Simulation summary

Calculations on H at an interstitial site in Ge (net charge -1 e) with DFT-HSE06 (remark: from a small supercell, whose images affect the defect strongly) yield a distance from H to Ge (the nearest Ge) of 1.68 Å, a stretching force constant between H and Ge (the nearest Ge) of 4.8 eV/Å², a distance from H to Ge (the 2nd to 4th nearest Ge) of 2.56 Å, a stretching force constant between H and Ge (the 2nd to 4th nearest Ge) of -0.4 eV/Å², a distance from H to Ge (the 5th to 7th nearest Ge) of 2.80 Å and a stretching force constant between H and Ge (the 5th to 7th nearest Ge) of 0.8 eV/Å².